Simulation summary

Q: What does MEAM (force field) give for AlN (space group F-43m)?
A: The energy relative to wurtzite is 29.97 meV/atom.

Task: estimate the GFN1-xTB (tight binding) result for indium nitride (space group F-43m, #216).
Answer: energy relative to wurtzite -9.69 meV/atom

Q: What does r2SCAN meta-GGA give for zinc-blende gallium nitride?
A: The energy relative to wurtzite is 7.12 meV/atom.

Task: estimate the PBEsol+U result for B1 zinc oxide (remark: doubtful: it includes the strain energy of another functional's geometry).
Answer: energy relative to wurtzite 99.12 meV/atom

Q: What does LDA (VWN) give for rock-salt cadmium sulfide (remark: doubtful: it includes the strain energy of another functional's geometry)?
A: The energy relative to wurtzite is 71.62 meV/atom.